- bare tetragonal SrTiO3(001), TiO2-ended, etch step CCl4(g) → CCl3 (on 2 Ti) + Cl (on 1 Ti), where the CCl3 is held only through its Cl, with no bond from its C to the surface (CCl4 breaking its C-Cl bond), 1.21 nm² cell: r²SCAN+rVV10 (remark: not checked against measurements) adsorption energy E_ads prior to reaction, with negative values for exothermic adsorption -0.70 eV, energy of the product relative to the separated reactants 0.24 eV, energy of the lowest-lying product found for the same dissociation relative to the separated reactants (connectivity may differ from that written) -2.80 eV
- GaF3(01-12) slab at its fivefold-coordinated site, reaction Ga(C2H5)2* + F* → Ga vacancy + GaF(C2H5)2(g) at a top Ga atom (originally bonded to 5 F), surface area of 2.01 nm² per cell: RPBE//r²SCAN+rVV10 (remark: not checked against measurements; a state may be metastable) etch product desorption energy 0.94 eV